{"formula": "CuOSSc", "sg": "P4/nmm", "xc": "DFT-PBEsol", "formation energy [eV atom⁻¹]": -2.0}
{"formula": "Co₄TaW", "sg": "Cmmm", "xc": "DFT (r2SCAN)", "remark": "doubtful: it relaxed to a cell whose proportions differ from the given one's by over 8%", "formation energy [eV atom⁻¹]": 0.0}
{"formula": "S₅SeTaV₂", "sg": "P3m1", "xc": "DFT (LDA)", "remark": "doubtful", "formation energy [eV atom⁻¹]": -1.0}
{"formula": "Br₂HgI₂Na₂", "sg": "P1", "xc": "WC", "remark": "doubtful: it includes the strain energy of another functional's geometry", "formation energy [eV atom⁻¹]": -1.1}
{"formula": "Rh3Sn", "sg": "I4/mmm", "xc": "rSCAN", "formation energy [eV atom⁻¹]": -0.3}
{"formula": "LaO₄Ta", "sg": "I4₁/a", "xc": "SevenNet-l3i5+D3(BJ) (machine-learned potential)", "formation energy [eV atom⁻¹]": -3.3}
{"formula": "O₈PbSn₅", "sg": "P1̄", "xc": "r2SCAN+rVV10", "formation energy [eV atom⁻¹]": -1.5}
{"formula": "C₂NNbW₂", "sg": "Amm2", "xc": "PET-OMat-S (machine-learned potential)", "formation energy [eV atom⁻¹]": -0.4}
{"formula": "InLi₂O₄Rh", "sg": "P2/m", "xc": "N12", "remark": "doubtful: it includes the strain energy of another functional's geometry", "formation energy [eV atom⁻¹]": -1.4}
{"formula": "Heusler Fe₂SnTi", "sg": "Fm3̄m", "xc": "DFT (LDA)", "formation energy [eV atom⁻¹]": -0.4}
{"formula": "CGe₁₃", "sg": "I4̄m2", "xc": "AM05", "remark": "doubtful: it includes the strain energy of another functional's geometry", "formation energy [eV atom⁻¹]": 0.2}
{"formula": "Al₃NiPtZnZr₃", "sg": "P6̄", "xc": "DFT (LDA)", "remark": "doubtful: it includes the strain energy of another functional's geometry", "formation energy [eV atom⁻¹]": -0.7}
{"formula": "AuKS₃", "sg": "C2/c", "xc": "hybrid DFT (HSE06)", "formation energy [eV atom⁻¹]": -0.5}
{"formula": "Ag₄Sn", "sg": "I4/m", "xc": "DFT-PBEsol", "formation energy [eV atom⁻¹]": 0.0}
{"formula": "Hf₃O₈Sn", "sg": "Immm", "xc": "revTPSS", "remark": "doubtful: it includes the strain energy of another functional's geometry", "formation energy [eV atom⁻¹]": -3.0}
{"formula": "Rb2KPdCl4F2", "sg": "C2/m", "xc": "DFT-PBEsol", "formation energy [eV atom⁻¹]": -1.7}
{"formula": "Ag₂PbS₂", "sg": "P3̄m1", "xc": "DFT (r2SCAN)", "formation energy [eV atom⁻¹]": -0.3}
{"formula": "Ag₃Al₄Au", "sg": "P4/mmm", "xc": "PET-OMat-S (machine-learned potential)", "formation energy [eV atom⁻¹]": -0.1}
{"formula": "RuW₄", "sg": "I4/m", "xc": "DFT (r2SCAN)", "formation energy [eV atom⁻¹]": 0.1}
{"formula": "TiIr", "sg": "Pnma", "xc": "DFT-PBEsol", "formation energy [eV atom⁻¹]": -0.8}
{"formula": "CInTiV", "sg": "P3̄m1", "xc": "PET-OMAD-S (machine-learned potential)", "formation energy [eV atom⁻¹]": -0.6}
{"formula": "Cu₂S₂Sr", "sg": "P3̄m1", "xc": "rSCAN", "remark": "doubtful: it includes the strain energy of another functional's geometry", "formation energy [eV atom⁻¹]": -1.1}
{"formula": "Bi₄CdGe₂Mg", "sg": "I4̄", "xc": "optB88-vdW", "remark": "doubtful: it includes the strain energy of another functional's geometry", "formation energy [eV atom⁻¹]": 0.1}
{"formula": "AsLiSr", "sg": "P6̄m2", "xc": "PET-OMat-S (machine-learned potential)", "formation energy [eV atom⁻¹]": -0.9}
{"formula": "Ca₃OZn", "sg": "Pm3̄m", "xc": "DFT (LDA)", "formation energy [eV atom⁻¹]": -1.4}
{"formula": "CNbV", "sg": "R3m", "xc": "hybrid DFT (HSE06)", "formation energy [eV atom⁻¹]": -0.5}
{"formula": "Pd3Cu2Ge", "sg": "Cmmm", "xc": "DFT-PBEsol", "formation energy [eV atom⁻¹]": -0.3}
{"formula": "AlNbO₆Pb₂", "sg": "Fm3̄m", "xc": "WC", "remark": "doubtful: it includes the strain energy of another functional's geometry", "formation energy [eV atom⁻¹]": -2.2}
{"formula": "ordered GaSe₀.₅S₀.₅", "sg": "P1", "xc": "r2SCAN+D3(BJ)", "formation energy [eV atom⁻¹]": -0.8}
{"formula": "PdPtRhZr", "sg": "Pmmm", "xc": "hybrid DFT (HSE06)", "formation energy [eV atom⁻¹]": -1.0}
{"formula": "AgAuCu₂Si₄Sr₂", "sg": "C222", "xc": "MS1", "formation energy [eV atom⁻¹]": -0.3}
{"formula": "Au₄LaPd₆Sr", "sg": "Immm", "xc": "r2SCAN+SOC", "formation energy [eV atom⁻¹]": -0.6}